InAl₅ (C2/m, No. 12)
functional: SevenNet-l3i5 (machine-learned potential)
frequency of the lowest Γ-point optical mode (negative values denote imaginary frequencies): 40.22 cm^-1

AlGaSb2 (P3m1)
functional: LDA
frequency of the lowest Γ-point optical mode (negative values denote imaginary frequencies): 41.74 cm^-1

SrAgAs (P6₃/mmc, No. 194), uniaxial [11̄00] strain of +1.2%
functional: MACE-MPA-0 (machine-learned potential)
frequency of the lowest Γ-point optical mode (negative values denote imaginary frequencies): 56.33 cm^-1

ordered Ga₀.₂Al₀.₈P₀.₂As₀.₈ (R3m, No. 160), biaxially strained by +1% in the (0001) plane
functional: PBE
frequency of the lowest Γ-point optical mode (negative values denote imaginary frequencies): 49.91 cm^-1